DFT results

TiSi$_{2}$ (titanium disilicide) (space group Cmcm), dissolved Bi, rich limits set by the pure elements or spontaneous vacancies, ignoring other compounds; optB86b-vdW on r2SCAN geometries (remark: the same calculation in r2SCAN missed its lab check); equilibrium activation energy of diffusion by Si vacancies, from its most stable site (Ti-rich) 0.21 eV; equilibrium activation energy of diffusion by Si vacancies, from its most stable site (Si-rich) 1.06 eV